First-principles data

cubic Y2O3 [Ia-3], Ti on Y's site, charge +2, spin 1/2, on the Y site with 6 O at a mean 2.28 Å, about C1 symmetry, nucleus: Y with 6 O at 2.21 to 2.39 Å, 2.32 Å from the atom with the most spin
functional: DD-PBE0 on HSE06 geometries
remark: the isotropic part lacks core polarization
isotropic ⁸⁹Y hyperfine coupling a: 6.19 MHz
axial ⁸⁹Y hyperfine coupling b (A∥ = a + 2b): -0.15 MHz